r2SCAN meta-GGA gives a (111)-oriented orthorhombic Ca$_{2}$HfO$_{4}$ surface (#55) a cation-site NH$_{3}$ adsorption energy of -1.02 eV.
r2SCAN meta-GGA gives a (210)-oriented orthorhombic Gd$_{2}$TiO$_{5}$ surface (#62) a cation-site NH$_{3}$ adsorption energy of -1.08 eV.
r2SCAN meta-GGA predicts that a (100)-oriented cubic Ca$_{6}$SnO$_{8}$ surface (#225) has a cation-site NH$_{3}$ adsorption energy of -0.61 eV.
r2SCAN meta-GGA predicts that a (211)-oriented pyrochlore Mn$_{2}$In$_{2}$O$_{7}$ surface has a cation-site NH$_{3}$ adsorption energy of -1.56 eV.
r²SCAN+U gives the (100) surface of TaVO4 (I41md) a cation-site NH$_{3}$ adsorption energy of -1.49 eV.
r2SCAN meta-GGA predicts that a (100)-oriented monoclinic Ba$_{2}$Bi$_{2}$O$_{5}$ surface (#14) has a cation-site NH$_{3}$ adsorption energy of -0.48 eV.
r²SCAN+U gives a (201)-oriented tetragonal La$_{2}$MoO$_{5}$ surface (#83) a cation-site NH$_{3}$ adsorption energy of -1.32 eV.
r2SCAN meta-GGA predicts that a (121)-oriented perovskite YVO$_{3}$ surface (#62) has a cation-site NH$_{3}$ adsorption energy of -1.35 eV.
r²SCAN+U predicts that a (10-12)-oriented trigonal Ca$_{2}$VO$_{3}$ surface (#164) has a cation-site NH$_{3}$ adsorption energy of -0.70 eV.
r²SCAN+U gives the (11-20) surface of Mn3WO6 (R-3) (remark: with the NH3 split) a cation-site NH$_{3}$ adsorption energy of -1.32 eV.
r²SCAN+U predicts that the (111) surface of V2O3 (Ibca) (on: cation) has a cation-site NH$_{3}$ adsorption energy of -1.11 eV.
r²SCAN+U gives the (010) surface of PrVO3 (P21/c) (on: cation) (remark: with the NH3 split) a cation-site NH$_{3}$ adsorption energy of -1.36 eV.